orthorhombic Ti3W4 in Fmm2; DFT (PBEsol); N(E) within ~0.2 eV of EF: 1.189 states/eV per atom
Mg3Ga in P-6m2, (11-20) surface, 9.5 Å film; hybrid DFT (HSE06) (remark: doubtful); N(E) within ~0.2 eV of EF: 0.350 states/eV per atom
tetragonal Ir2MgSc3(110) slab in P4/mmm, film thickness 8.8 Å; hybrid DFT (HSE06) (remark: doubtful); N(E) within ~0.2 eV of EF: 0.743 states/eV per atom
L21 Au2HoIn; rMS-RPBEl; N(E) within ~0.2 eV of EF: 2.019 states/eV per atom; average Fermi velocity: 2.193 10⁵ m/s; spin polarization near the Fermi level: -77.03 %; largest on-site spin moment: 3.518 μB
tetragonal MnPt2Zr(100) slab in I-4m2, film thickness 7.8 Å; vdW-DF-C09; N(E) within ~0.2 eV of EF: 0.899 states/eV per atom; spin polarization near the Fermi level: -20.85 %; largest on-site spin moment: 3.959 μB
orthorhombic N4TiW3 in Imm2; HSE12s; N(E) within ~0.2 eV of EF: 0.334 states/eV per atom
AuCaZn3, (100)-cut slab, thickness: approx. 8 Å; DFT (PBEsol) (remark: doubtful); N(E) within ~0.2 eV of EF: 0.485 states/eV per atom
tetragonal BaFGaSb in P4/nmm; DFT (PBEsol); N(E) within ~0.2 eV of EF: 0.187 states/eV per atom; c11: 40.96 GPa; c12: 77.80 GPa; c13: 30.13 GPa; c33: 43.71 GPa; c44: 22.11 GPa
PSiTa, (100)-cut slab, thickness: approx. 8 Å, indexing: ordered cell, substitution: W for outermost Ta; DFT (LDA); N(E) within ~0.2 eV of EF: 0.230 states/eV per atom
cubic AlCuRhSc(110) slab in F-43m, film thickness 6.5 Å; SG4; N(E) within ~0.2 eV of EF: 0.629 states/eV per atom
MoNb2TaW2, (100)-cut slab, thickness ≈ 10 Å, indices referred to the ordered cell; DFT (PBEsol); N(E) within ~0.2 eV of EF: 1.267 states/eV per atom
tetragonal Br4Cs2I2Tc in I4/mmm; DFT (PBEsol); N(E) within ~0.2 eV of EF: 1.325 states/eV per atom; Hill-averaged shear modulus GH: 6.13 GPa; Hill-averaged Young's modulus: 15.92 GPa; c11: 21.93 GPa; c12: 7.70 GPa; c13: 11.03 GPa
tetragonal GeRu5Si4(110) slab in P4/mmm, film thickness 8.3 Å; N12; N(E) within ~0.2 eV of EF: 0.420 states/eV per atom
tetragonal Ir4PdSc5(110) slab in P4/mmm, film thickness 4.5 Å; DFT (r2SCAN) (remark: doubtful); N(E) within ~0.2 eV of EF: 0.555 states/eV per atom
Ag2Cu2TeO6, (010) film, about 9 Å thick (on the ordered crystal's own axes), with Cr for the outermost Cu; DFT (PBEsol); N(E) within ~0.2 eV of EF: 0.334 states/eV per atom; spin polarization near the Fermi level: -67.60 %; largest on-site spin moment: 2.179 μB
tungsten digermanide (WGe2), (101)-cut slab, around 12 angstroms thick, outermost germanium swapped out for silicon; DFT (r2SCAN); N(E) within ~0.2 eV of EF: 0.400 states/eV per atom
hexagonal Mg2Tl in P-62m; DFT (PBEsol); N(E) within ~0.2 eV of EF: 0.403 states/eV per atom
Ca2Rh6B in Fm-3m, (111) surface, 4.7 Å film; DFT (PBEsol); N(E) within ~0.2 eV of EF: 1.254 states/eV per atom
Ti4FePd3 in P4/mmm; DFT (PBEsol); N(E) within ~0.2 eV of EF: 1.011 states/eV per atom; Hill-averaged shear modulus GH: 56.57 GPa; Hill-averaged Young's modulus: 153.7 GPa; c11: 273.4 GPa; c12: 109.6 GPa; c13: 146.6 GPa
cubic BiIrSc in F-43m; DFT (PBEsol); N(E) within ~0.2 eV of EF: 0.859 states/eV per atom; average Fermi velocity: 3.851 10⁵ m/s; Hill-averaged shear modulus GH: 43.19 GPa; Hill-averaged Young's modulus: 115.7 GPa; c11: 187.4 GPa; c12: 86.88 GPa
orthorhombic RuTa5(010) slab in Cmmm, film thickness 20.5 Å; DFT (PBEsol); N(E) within ~0.2 eV of EF: 0.862 states/eV per atom
orthorhombic Co6CuTi5(001) slab in Immm, film thickness 18.1 Å; vdW-DF-cx; N(E) within ~0.2 eV of EF: 0.798 states/eV per atom
tetragonal Cr8Ru(110) slab in I4/mmm, film thickness 12.1 Å; HSE12; N(E) within ~0.2 eV of EF: 0.578 states/eV per atom
tetragonal B2Hf2Mn(101) slab in P4/mbm, film thickness 7.3 Å; DFT (r2SCAN); N(E) within ~0.2 eV of EF: 0.407 states/eV per atom; spin polarization near the Fermi level: 9.66 %; largest on-site spin moment: 3.811 μB